{"formula": "phosphosilicate glass with one P to eight Si (modelled as Si32P4O74)", "case": "one NO molecule, at one cell's bottleneck, in a ring of 12 Si, 1 P and 13 O atoms, centred 2.22 Å from the nearest atom of the undisturbed glass, closest contact O to O 2.51 Å", "xc": "r2SCAN on r2SCAN+rVV10 geometries", "remark": "not checked against measurements; the glass is a bond-switching model; the search can miss sites where the gas takes an electron or reacts", "barrier to permeation (highest point of the easiest path through the glass, relative to the free gas) [eV]": 0.79, "barrier to diffusion (highest point of the easiest path through the glass, relative to the lowest site) [eV]": 0.92}
{"formula": "reaction dmbd* + O* → CH3C(CH)C(CH2)CH3* + OH* on Ru(10-15)", "case": "dmbd: 2,3-dimethylbutadiene", "xc": "rev-vdW-DF2", "remark": "not checked against measurements", "reaction energy (each species adsorbed separately) [eV]": 0.56}
{"formula": "HF2⁻ attack on Si(GeH3)2(SiH3)–H (molecular model of SiGe) in water with rupture of the Si–H bond", "case": "3 further explicit waters, etchant at 1 mol/L, associative path", "xc": "r2SCAN-D4/SMD//B3LYP-D4", "remark": "this method missed its lab check", "Gibbs energy of the reactant complex relative to the separated reactants (25 °C) [kJ/mol]": 31.1, "Gibbs energy of the first transition state relative to the separated reactants (Si-F forms and 2 H transfers, 25 °C) [kJ/mol]": 61.5, "Gibbs energy of the intermediate relative to the separated reactants (adduct, 25 °C) [kJ/mol]": 57.3, "Gibbs energy of the second transition state relative to the separated reactants (Si-H breaks and H transfer, 25 °C) [kJ/mol]": 77.7, "Gibbs energy of the product complex relative to the separated reactants (25 °C) [kJ/mol]": -29.2}
{"formula": "I atom elimination from PtI3 upon gas-phase electron capture to leave the PtI2⁻ anion", "xc": "r2SCAN-D4//ωB97X-D3(BJ)", "remark": "not checked against measurements; includes a large, rough spin-orbit shift", "thermochemical threshold energy at 0 K [eV]": -1.82}
{"formula": "an O vacancy in amorphous In-Ga-Zn oxide (In:Ga:Zn = 1:2:1)", "case": "171-atom sample no. 3, Fermi level at the conduction band minimum, against ½O2", "xc": "HSE06 (relaxed in HSE06)", "remark": "a learned potential made the glass; not checked against measurements; corrected for the glass's own relaxation", "formation energy at the most stable site (charge +2) [eV]": 2.58}
{"formula": "Si2N2O (disilicon dinitride oxide)", "sg": "Cmc2_1, no. 36", "case": "Zn-for-Si substitution (Zn_Si), charge 0, spin 1, about C1 symmetry, nucleus: N with 2 Si at 1.66 to 1.67 Å and 1 Zn at 1.92 Å, 3.03 Å from the atom with the most spin", "xc": "r2SCAN on HSE06 geometries", "remark": "in a test radical the isotropic part was over 25% off the all-electron value", "isotropic ¹⁴N hyperfine coupling a [MHz]": 8.15, "axial ¹⁴N hyperfine coupling b (A∥ = a + 2b) [MHz]": 2.09}
{"formula": "Cp adsorbed on Ni/Si-terminated NiSi(111) precovered with 13.0 Si per nm²", "case": "1.16 nm² cell", "xc": "rev-vdW-DF2", "shortest bond from adsorbate C to surface Si [Å]": 1.93, "longest C-C bond length within the adsorbate [Å]": 1.56}
{"formula": "OH-terminated amorphous Al2O3 (7.2 OH nm⁻²)", "case": "reaction benzotriazole → C6H4N3* + H* (by N-H scission), 1.11 nm² cell", "xc": "optB88-vdW//r2SCAN+rVV10", "remark": "r2SCAN+rVV10 missed its lab check on barriers; a higher saddle may lie on the way; one patch of a glass that a learned potential made; other bonds change too; the slab has a lower form", "transition-state energy (relative to the separated reactants) [eV]": -0.95}
{"formula": "pair of neutral Li and Cd atoms in vacuum", "case": "lowest electronic state found, relative to the separate atoms", "xc": "scalar-relativistic ωB97M-V", "remark": "not checked against measurements", "interaction energy (0.8 Å apart) [eV]": 76.60, "interaction energy (0.9 Å apart) [eV]": 49.14, "interaction energy (1 Å apart) [eV]": 32.09, "interaction energy (1.1 Å apart) [eV]": 21.51, "interaction energy (1.2 Å apart) [eV]": 14.83, "interaction energy (1.3 Å apart) [eV]": 10.47}
{"formula": "H_i at the Σ3 (111)[1-10] STGB in CsCl-type NiAl", "case": "one solute atom per 0.57 nm²", "xc": "RPBE", "remark": "not checked against measurements", "Rice-Wang change in the work of separation per solute atom (negative if embrittling) (solute at its most stable site on either fracture surface) [eV]": -0.53}
{"formula": "aqueous reaction H3PO4 + In(OH)2(OGa(OH)2(H2O))(H2O) → P(O)(OH)2(OIn(OH)2(H2O)) + Ga(OH)3(H2O)", "case": "undissociated molecules at 1 mol/L in pure water, no explicit solvent", "xc": "DLPNO-CCSD(T)/CBS//B3LYP-D4 plus ωB97M-V/SMD solvation", "remark": "checked against only a few measurements", "Gibbs energy of reaction at 25 °C [kJ/mol]": -12.6}
{"formula": "missing O atom near the interface of amorphous SiO2 with amorphous InGaZnO4", "case": "1.6 Å into the amorphous SiO2 from interface 1", "xc": "HSE06 hybrid DFT", "remark": "one site in one model; one charge is only metastable; this method missed its lab check", "transition level above valence band of amorphous InGaZnO4 (+2/0) [eV]": 3.17}
{"formula": "diamond cubic elemental silicon", "sg": "Fd-3m, no. 227", "case": "Fe substitutional (Fe_Si), charge 0, spin 2, about Cs symmetry, nucleus: Si with 4 Si at 2.33 to 2.36 Å, 3.9 Å from the atom with the most spin, mean of 2 alike", "xc": "r2SCAN on HSE06 geometries", "net spin on the atom (in its Voronoi cell) [electrons]": 0.029}
{"formula": "reduced-density amorphous InGaZnO4 (ρ = 4.75 g cm⁻³)", "case": "O atom (of those within 4 Å) whose 1s level changes most at an O vacancy holding two H (charge 0)", "xc": "LAK ΔSCF on r2SCAN geometries", "remark": "not checked against measurements; a learned potential made the glass", "core-level O 1s binding-energy shift (relative to its element's mean in the defect-free film, mean over 8 sites) [eV]": -0.06, "core-level O 1s binding-energy shift (relative to its element's mean in the defect-free film, lowest of 8 sites) [eV]": -0.58, "core-level O 1s binding-energy shift (relative to its element's mean in the defect-free film, highest of 8 sites) [eV]": 0.60, "scatter (1σ) of the core-level O 1s binding-energy shift (over 8 sites) [eV]": 0.36}
{"formula": "gaseous ZnMeBr", "case": "name: bromo(methyl)zinc", "xc": "binary-encounter-Bethe (BEB) theory on Hartree-Fock orbitals with an ωB97M-V threshold", "remark": "not checked against measurements", "electron-impact ionization rate coefficient (Maxwellian electrons, kT = 2 eV) [m³/s]": 3.5e-16, "electron-impact ionization rate coefficient (Maxwellian electrons, kT = 3 eV) [m³/s]": 2.8e-15, "electron-impact ionization rate coefficient (Maxwellian electrons, kT = 5 eV) [m³/s]": 1.7e-14, "electron-impact ionization rate coefficient (Maxwellian electrons, kT = 10 eV) [m³/s]": 7.9e-14}
{"formula": "wurtzite GaN with Zn on 8.33% of the cation sites and Hf on 8.33% of the cation sites", "case": "(0001) film at 0% biaxial strain, one quasi-random Ga40Zn4Hf4N48 cell", "xc": "DFT-LDA", "remark": "not checked against measurements", "electromechanical coupling kt² [%]": 3.8}
{"formula": "HfZrO4", "sg": "P-1", "case": "Si on Zr's site, an ordered alloy", "xc": "r2SCAN meta-GGA", "distance from the Si atom to its nearest neighbour, O (charge -1) [Å]": 1.68, "displacement of the Si atom from the lattice site (charge -1) [Å]": 0.58, "distance from the Si atom to its nearest neighbour, O (charge -2) [Å]": 1.77, "displacement of the Si atom from the lattice site (charge -2) [Å]": 0.48}
{"formula": "a single Ru adatom on two layers of pseudomorphic Ta on Mo(110)", "xc": "RPBE", "remark": "not checked against measurements; the added element's arrangement is assumed", "hopping diffusion barrier in the easiest direction [eV]": 0.608}
{"formula": "pair of neutral Br and Hf atoms in vacuum", "case": "lowest electronic state found, classical scattering by the repulsive part of the potential, by centre-of-mass energy", "xc": "scalar-relativistic r2SCAN", "remark": "not checked against measurements", "momentum-transfer cross section (at 100 eV) [Å²]": 4.92, "momentum-transfer cross section (at 300 eV) [Å²]": 3.11, "momentum-transfer cross section (at 1000 eV) [Å²]": 1.73, "momentum-transfer cross section (at 3000 eV) [Å²]": 0.969}
{"formula": "La-doped rutile TiO2 with 2 La replacing Ti and 1 O vacancy per 8 formula units", "case": "lowest arrangement found, (110) film at +2% biaxial strain, space group P1", "xc": "DFT (PBEsol)", "remark": "not checked against measurements; the rutile cell is partly reconstructed; for one orientation of the dopants", "strain energy relative to the stress-free cell [meV per formula unit]": 14.4, "mean in-plane stress (positive if tensile) [GPa]": 3.1}
{"formula": "the reaction Al(CH3CH(CH3)O)Cl* → Al(CH3CH(CH3)O)* + Cl* on Al-terminated Al3Ti(110)", "xc": "rev-vdW-DF2", "remark": "this method missed its lab check; the top lies below the separated reactants or products", "activation barrier from the adsorbed reactant [eV]": 0.89}
{"formula": "ZrO2:Sc,F (P21/c monoclinic) with 3.12% cation-site Sc and 1.56% anion-site F", "case": "stress-free, one quasi-random Zr31ScO63F cell", "xc": "HSE06 hybrid DFT", "remark": "not checked against measurements", "theoretical band gap (counting any defect levels) [eV]": 5.33}
{"formula": "Cu", "sg": "Fm-3m", "case": "(7 -1 1) surface, unreconstructed, vicinal to (100)", "xc": "LDA on rescaled PBEsol geometries", "remark": "not checked against measurements", "surface energy [J/m2]": 2.06}
{"formula": "amorphous Ga-Zn oxide (Ga:Zn = 5:1)", "case": "O vacancy (charge +1; the missing O was bonded to 3 Ga; nearest metals Ga at 1.8 Å, Ga at 2.0 Å, Ga at 2.3 Å, Ga at 3.2 Å and Ga at 3.7 Å)", "xc": "LAK on r2SCAN geometries", "remark": "not checked against measurements; a learned potential made the glass; this form is never the stable one in HSE06", "standard deviation of the whole ESR pattern from In, Ga and H hyperfine splittings [mT]": 97.5, "standard deviation of the whole ESR pattern from In, Ga and H hyperfine splittings (without the nucleus that adds most) [mT]": 10.0, "participation ratio of the spin (as a share of a cell of about 170 atoms)": 0.033}
{"formula": "pair of neutral N and Zn atoms in vacuum", "case": "lowest electronic state found, classical scattering by the repulsive part of the potential, by centre-of-mass energy", "xc": "scalar-relativistic CCSD(T)", "remark": "not checked against measurements; less sure, as one determinant describes the pair poorly", "momentum-transfer cross section (at 100 eV) [Å²]": 2.15, "momentum-transfer cross section (at 300 eV) [Å²]": 1.19, "momentum-transfer cross section (at 1000 eV) [Å²]": 0.579, "momentum-transfer cross section (at 3000 eV) [Å²]": 0.250}
{"formula": "polar orthorhombic (Pca21) HfO2 with Gd on 6.25% of the cation sites and compensating vacancies on 1.56% of the O sites", "case": "(001) film at 0% biaxial strain, one quasi-random Hf30Gd2O63 cell, single domain, axis 1 the long one and 3 along the polarization as counted from fluorite", "xc": "r2SCAN+rVV10", "remark": "not checked against measurements", "piezoelectric constant d33,f of a clamped film (along its normal) [pm/V]": -3.70}
{"formula": "surface reaction CH3CO(ads) + O(ads) → CH2CO(ads) + OH(ads) on W(110)", "xc": "rev-vdW-DF2", "C-H distance in the transition state (breaking bond) [Å]": 1.51, "H-O distance in the transition state (forming bond) [Å]": 1.19, "magnitude of the transition state's imaginary frequency (rigid slab) [cm-1]": 1252, "net Bader charge on the adsorbate in the transition state [e]": -2.07, "zero-point correction to the forward barrier [eV]": -0.13}
{"formula": "reaction Al(CH3CH(CH2)CH3)2* + TiCpCl3* → Al(CH3CH(CH2)CH3)2Cl* + TiCpCl2* on Al-terminated γ-TiAl(110)", "xc": "harmonic transition-state theory on rev-vdW-DF2", "remark": "this method missed its lab check on barriers; only an estimate, as no saddle converged", "log10 of the forward rate constant in s⁻¹ (200 °C, per site at unit coverages)": 5.9, "log10 of the forward rate constant in s⁻¹ (300 °C, per site at unit coverages)": 6.9, "log10 of the forward rate constant in s⁻¹ (400 °C, per site at unit coverages)": 7.6, "log10 of the backward rate constant in s⁻¹ (300 °C, per site at unit coverages)": -0.4}
{"formula": "amorphous phase of In-Ga-Zn-O with 1:1:2 cation stoichiometry", "case": "O atom (neighbours Zn at 1.92 Å (which has 4 O), Zn at 1.96 Å (3 O), In at 2.17 Å (5 O), In at 2.29 Å (6 O); 3.41 Å from the defect) at an O vacancy holding one H (charge -1; as H on metal; the missing O was bonded to 1 In, 1 Ga and 2 Zn; nearest metals Zn at 1.9 Å, Zn at 1.9 Å, In at 2.5 Å, Ga at 2.9 Å and In at 3.4 Å)", "xc": "r2SCAN meta-GGA", "remark": "such values missed their lab check; a learned potential made the glass; it may ionize in a larger cell; metals trap two of the electrons, and in HSE06 such forms are almost never as stable as charge +1; includes a lasting rearrangement of the glass", "quadrupole coupling C_Q of ¹⁷O [MHz]": 2.18, "field-gradient asymmetry η": 0.27}
{"formula": "the gas-phase ion-pair formation e⁻ + W(C2Me2)(CO)4 → W(CO)4⁻ + MeC≡CMe⁺ + e⁻", "case": "C2Me2: 2-butyne", "xc": "B2GP-PLYP-D3(BJ)//ωB97X-D3(BJ)", "remark": "not checked against measurements", "thermochemical threshold energy at 0 K [eV]": 9.89}
{"formula": "wurtzite AlN doped with 33.3% In on the cation sites", "case": "stress-free, one quasi-random Al32In16N48 cell, single domain", "xc": "HSE06 hybrid DFT", "remark": "not checked against measurements", "piezoelectric constant e33 [C/m²]": 1.28, "piezoelectric constant e31 [C/m²]": -0.58, "piezoelectric constant e15 [C/m²]": -0.38, "piezoelectric constant e31,f of a clamped film [C/m²]": -0.98}
{"formula": "amorphous In-Ga-O with In:Ga = 1:5", "case": "Ga atom (bonded to 5 O at 1.88 to 2.02 Å) (the lower in coupling of 2 such), defect-free, quenched sample 2", "xc": "HSE06 on r2SCAN geometries", "remark": "such values missed their lab check; a learned potential made the glass; the sign means little, as η is near 1", "quadrupole coupling C_Q of ⁷¹Ga [MHz]": -18.0}